Computed values

Task: estimate the TASK on r²SCAN+rVV10 geometries result for γ-InSe in space group R3m with Cd on 6.25% of its In sites, N(Cd) = 1.1×10²¹ cm⁻³ (bulk layered crystal, periodic neutral dopants, site beside 3 Se and 1 In (lower half of its layer, along z), undoped r2SCAN+rVV10 lattice, site symmetry 3m, no SOC) (remark: the same calculation in HSE06 missed its lab check; another form is close in energy, and other methods may prefer it).
Answer: blue shift of the absorption edge 0.604 eV

Task: estimate the DFT-LDA result for polar Pca2₁ HfO2 with cation-site fractions of 6.25% La and 6.25% Ta (epitaxial constraint: polar phase (001), biaxial strain 0%, orientation of lowest energy for this phase, 1 SQS, Hf28La2Ta2O64) (remark: not checked against measurements).
Answer: min(a_pc, b_pc, c_pc) 5.017 angstrom, intermediate axis length of the pseudocubic unit cell 5.034 angstrom and longest pseudocubic lattice constant 5.203 angstrom

Q: What does RPBE//r²SCAN+rVV10 give for the reaction O-H* + O-Zr(NMe2)3* → (O)2Zr(NMe2)2* + HNMe2 (later ligand exchange; following O-H* + Zr(NMe2)4 → O-Zr(NMe2)3* + HNMe2; the grafted Zr is bonded to two O of the surface) on m-HfO2(-111) surface with mixed hydroxylation, 2.3 bridging and 2.3 terminal OH per nm² (in-plane supercell area 1.31 nm²) (remark: r2SCAN+rVV10 missed its lab check on barriers; other bonds change too; the path ends above the lowest product, and the step's own rise may be far lower)?
A: The E_a,overall incl. desorption (largest energy increase from any state to a later one) is 1.35 eV.

Q: What does LC-ωPBE give for an O vacancy near the interface of SiO2 on the polar faces of GaN (3.0 Å into the amorphous SiO2 from interface 1, the Ga face, (0001), of GaN against SiO2, total charge 0, reaction: among the atoms of Si-Si + a free H atom, a step that breaks Ga-O and forms Si-H) (remark: one path at one site in one model; a more direct path may be much lower; a doubtful saddle; no saddle lies above both ends; not checked against measurements)?
A: The transition-state energy referenced to the bare neutral site and an isolated H atom is -0.94 eV.

Task: estimate the PBEsol on rescaled r²SCAN geometries result for a free-standing 0.67 nm thick (100) film of NbP in I41md (4 atomic layers, with 2.6 H atoms/nm² adsorbed in an ordered layer on the top face, 300 K, current along [010]) (remark: not checked against measurements).
Answer: width-normalized ballistic conductance 3.78 G₀/nm, G_ballistic/A 0.440 ×10¹⁵ S/m², ballistic conductance per unit area normalised by its bulk value 6.83, conductivity ratio σ/σ_bulk assuming equal, constant relaxation times 3.20 and ballistic conductance normalized to the clean-film value in the same crystallographic direction 0.907

Task: estimate the RPBE on rescaled rev-vdW-DF2 geometries result for interstitial B in the subsurface region of the N-terminated ε-TaN (10-11) surface (B in its lowest-energy position at depths up to 2.15 Å, 1.2 atoms nm⁻²) (remark: the same calculation in rev-vdW-DF2 missed its lab check on pure metals; metastable, as a structure with a displaced host atom lies over 1 eV lower).
Answer: E_abs(B) vs. BH3(g) − 3/2 H2(g) (exothermic if < 0) 1.60 eV and E_rel with respect to B_ads 1.71 eV

Q: What does r²SCAN on r²SCAN+rVV10 geometries give for intact adsorbed MeOH on (111) face of TiN with a full O adlayer, one-third H-capped, occupying the positions of the missing next N layer (1.08 nm⁻² coverage) (remark: an idealized termination)?
A: The WF after adsorption is 3.52 eV.

Task: estimate the PBEsol on HSE06 geometries result for Ta on Hf's site next to Y on Hf's site in HfZrO4 in Pc (polar orthorhombic phase, Hf and Zr in alternate (001) planes, charge +1, spin 1/2, about C1 symmetry, nucleus: Hf with 7 O at 2.03 to 2.22 Å, 2.21 Å from the atom with the most spin) (remark: a lower, rearranged state exists; the isotropic part lacks core polarization).
Answer: isotropic hyperfine coupling constant of ¹⁷⁷Hf -16.3 MHz and ¹⁷⁷Hf dipolar HFC A_dip (A∥ = A_iso + 2A_dip) -0.36 MHz